First-principles data

compound & space group & system & functional & remark & result \\
\hline
zinc-blende InP & F-43m & C on P's site next to a vacancy of P, in its lowest form at each charge & DFT (r2SCAN) & - & charge-state +2 relaxation volume, Fermi level pinned to the valence band edge 2.8 Å³; relaxation volume (charge state +2, electron reservoir at the CBM) 30.2 Å³; lowest (most negative or least positive) strain derivative of the formation energy among defect orientations, (001) biaxial tension, charge state +2, Fermi level at the valence band maximum -29 meV/%; (dE_f/dε_∥)_max over orientations, (001) biaxial strain, tension positive, q = +2, E$_{F}$ = E$_{VBM}$ -2 meV/%; dE_f/dε for uniaxial stress ∥ [110] (ε > 0 in tension, q = +2, E$_{F}$ = E$_{VBM}$, min. over orientations) -27 meV/%; maximum strain derivative of the defect formation energy over orientations, uniaxial tension along [110], charge state +2, Fermi level at the VBM -1 meV/% \\
Cu-for-Si substitution at the CSL interface of B20 CoSi(001) and TiN(111) (Ti-terminated) & - & one solute atom per 1.15 nm², matched at 6:15 surface cells, rotated by 0°, TiN strained by 1.5% and -2.4% & DFT (PBEsol) & the same calculation in r2SCAN missed its lab check; an idealized interface, with no sites tried inside the TiN; the interface was relaxed in a higher electronic state; the conductor would break within itself first & Rice-Wang embrittlement energy per solute atom, signed negative for embrittlers and positive for cohesion enhancers, solute ending up on the CoSi fracture surface 0.57 eV \\
(CH3)2NNH2 adsorbed on Ir(111) precovered with 1.9 (Cp) per nm² & - & 1.61 nm² cell & r²SCAN+rVV10//rev-vdW-DF2 & the same calculation in rev-vdW-DF2 missed its lab check on clean surfaces; the layer has a lower arrangement that the search missed & adsorption energy, with more negative values meaning stronger binding -1.60 eV \\
hydroxylated α-Al$_{2}$O$_{3}$(0001) (15.3 bridging OH/nm²) & - & C atom (bonded to H, O and 2 C; one of 3 alike) of intact adsorbed Al(OiPr)3, coverage 0.73 per nm² & PBEsol ΔSCF on r²SCAN+rVV10 geometries & its lab check passed, but had no case like this & E$_{B}$(C 1s) (adsorbate-free surface E$_{vac}$ = 0, calibrated to one experimental line) 290.89 eV \\
hydroxylated monoclinic HfO$_{2}$(-111) with 2.3 terminal and 2.3 bridging OH/nm² & - & reaction O-H* + HfCl4 → O-HfCl3* + HCl (first ligand exchange), 1.31 nm² cell & r²SCAN+rVV10 & this method missed its lab check on barriers & overall energy barrier including desorption (largest rise from any state to a later one) 1.27 eV \\
reaction Ru(C2H5)Cp(CO)2* + O* → Ru(C2H5)(CO)2* + cyclo[CH(O)CHCHCHCH]* on Ru(0001) precovered with 5.0 O per nm² & - & 1.59 nm² cell & rev-vdW-DF2 & this method missed its lab check on clean surfaces' barriers; the barrier may be too high, as the path starts above the reactants' lowest state; only an estimate, as no saddle converged & activation barrier with respect to the separately adsorbed reactants 2.02 eV \\
amorphous ternary oxide containing gallium and zinc in a mole ratio of 2 to 1 & - & O atom (bonded to 2 Ga and 1 Zn; 3.27 Å from the defect) at an O vacancy (charge 0; the missing O was bonded to 2 Ga and 1 Zn; nearest metals Ga at 1.5 Å, Ga at 1.6 Å, Zn at 2.4 Å, Zn at 3.1 Å and Ga at 3.2 Å) & LAK on r²SCAN geometries & such values missed their lab check; a learned potential made the glass & ¹⁷O quadrupolar coupling constant C_Q 4.65 MHz \\
α-quartz SiO$_{2}$(0001) with a geminal silanol density of 9.7 nm⁻² & - & band of the bend of OH bonded to Si (the higher in wavenumber of 2 such; 3 modes per cell) at the reacting site after the step O-H* + HfCl4 → O-HfCl3* + HCl, 1.4 nm² cell & r²SCAN+rVV10 & not checked against measurements; the product may have lower forms & infrared band strength per cell for out-of-plane polarisation 18 km/mol \\
hydroxylated wurtzite ZnO(0001), with 5.6 bridging OH per nm² & - & reaction O-H* + SnCl4 → O-SnCl3* + HCl (first ligand exchange), 1.08 nm² cell & r²SCAN+rVV10 & other bonds change too; the polar slab has an unscreened field & zero-point correction to the activation barrier (from an intermediate) -0.13 eV; zero-point energy correction to the transition-state energy relative to the separated reactants -0.07 eV; zero-point correction to the adsorption energy of the unreacted molecule 0.05 eV; change in zero-point energy from isolated reactants to isolated products -0.10 eV \\
SiH$_{3}$SiH$_{2}$ adsorbed on the (110) face of molybdenum with an existing adlayer of 2.3 acac/nm² & - & 1.75 nm² cell, acac: acetylacetonate & r²SCAN+rVV10//rev-vdW-DF2 & the same calculation in rev-vdW-DF2 missed its lab check on clean surfaces; an adsorbed state may be short-lived; the layer has a lower arrangement that the search missed & ΔE$_{form}$ (ref. SiH$_{4}$(g) and H$_{2}$(g)) -2.47 eV \\
CH$_{2}$CH$_{2}$OH on Rh(111) with 9.9 preadsorbed F atoms per nm² & - & 1.01 nm² cell & r²SCAN+rVV10//rev-vdW-DF2 & the same calculation in rev-vdW-DF2 missed its lab check on clean surfaces; the slab's lower magnetic state isn't used & E$_{form}$ (ref. CH$_{4}$(g), H$_{2}$O(g), H$_{2}$(g)) 0.86 eV; change in adsorption energy relative to the clean surface (positive = weaker binding) -0.52 eV \\
zinc-blende CdTe & F-43m & Te on Cd's site, charge 0 & DFT (r2SCAN) & - & Bader atomic charge at a single Cd site (distance to defect centre: 5.0 Å) 0.58 e; average partial charge from Bader analysis of 2 cadmium atoms 5.1 Å away from the defect center 0.58 e \\
HfZrO$_{4}$ (HZO) & Pc & yttrium–vacancy complex (Y$_{\mathrm{Zr}}$–V$_{\mathrm{O}}$), on the O site with 1 Hf + 2 Zr neighbours at a mean 2.11 Å, net spin 0 μB at charge -1 and 1 μB at charge -2, in a metastable form at charge -1 & DFT (r2SCAN) & one charge is never the lowest (negative U); the pair isn't bound at some charges; from an extrapolated curve; such barriers missed their lab check, and real ones can be far lower & classical electron capture barrier at charge -1 from the configuration coordinate diagram 0.18 eV; ΔE$_{b}$ for e⁻ capture (Marcus), initial charge state -1 0.18 eV \\
inward diffusion of O at the Co/Si-terminated CoSi2(110) surface & - & 1.2 O atoms/nm², from its most stable site on the surface to that up to 2.15 Å deep & BEEF-vdW on rescaled rev-vdW-DF2 geometries & not checked against measurements; a lower route may have been missed & overall activation energy (no ZPE) 3.42 eV \\
uncharged 180° domain wall in an SnS-type monolayer of PbGeSe$_{2}$ (Ge and Se above, Pb and Se below) & - & started on a row with an upper metal, two walls per 6 cells & DFT (PBEsol) & not checked against measurements; the wall may be at a saddle, and functionals differ widely & wall line energy γ$_{DW}$ (negative values indicate a preference for stripes) 36.80 meV/Å; maximum polar displacement within a domain as a fraction of the single-domain value 1.11 \\
MgZnO$_{2}$ (Pmc21) with 12.5% of the Zn sites occupied by Zr (2.6×10²¹ cm⁻³) & - & ordered alloy, periodic array of neutral dopants, at the undoped r2SCAN lattice, no spin-orbit coupling & LAK on r²SCAN geometries & not checked against measurements; the host is distorted throughout the cell; the valence band edge is ill-defined & mean energy of the Zr d level in the conduction band relative to the VBM 5.61 eV; Zr d-band minimum in the conduction band (relative to E$_{V}$) 4.74 eV; high-energy edge of the zirconium d level in the conduction band, measured from the top of the valence band 6.52 eV; degree of filling of the Zr d-derived band lying in the conduction band 0.0 %; dopant (Zr) contribution to the Zr d level within the conduction band (CB) 57 % \\